DFT results

Task: estimate the DFT-PBEsol result for a (10-11) slab of Zr3O2 (zirconium oxide) (roughly 12 Å in thickness, outermost Zr sites occupied by Sn).
Answer: ⟨d_NN⟩ 2.177 Å, thickness t measured between outermost atomic centres 10.77 Å and shortest interatomic distance between a substituted site and the remainder of the film 2.295 Å

Task: estimate the DFT (r2SCAN) result for the (10-11) surface of Ba2Pt2Al [R-3m] (15.0 Å film) (remark: doubtful: the cells may differ in a second way, such as a distortion that only some of them made, so their differences needn't come from the stated change).
Answer: E_vac − E_F 2.84 eV

Task: estimate the optB88-vdW result for a (001) slab of YZn3 intermetallic (roughly 10 Å in thickness, outermost Zn sites occupied by Hg).
Answer: computed band-gap energy 0.00 eV

Task: estimate the r2SCAN+rVV10 result for a (1 0 0) slab of YNi2Al2 intermetallic [#139] (film 3.9 angstroms in thickness).
Answer: density of states within about 0.2 eV of the Fermi energy 1.011 states/eV per atom

Q: What does PET-MAD-S 1.6 (machine-learned potential) give for a (0001) slab of Ta5Mo2 intermetallic [#166] (film 13.0 angstroms in thickness)?
A: The surface energy is 3.46 J m⁻².

Task: estimate the DFT (LDA) result for a (1 0 0) slab of BeZnSn2As4 (beryllium zinc tin arsenide) [#121] (film 11.5 angstroms in thickness).
Answer: E_vac − E_F 4.44 eV

Q: What does DFT-PBEsol give for a (11-20) slab of BaPd2Au intermetallic [#166] (film 4.6 angstroms in thickness)?
A: The density of states within about 0.2 eV of the Fermi energy is 0.531 states/eV per atom.

Q: What does AK13 give for Zr3SiO8 [#121]?
A: The computed largest energy gap near the Fermi level is 4.631 eV and the computed HOMO-LUMO energy gap ΔE_HL is 4.631 eV.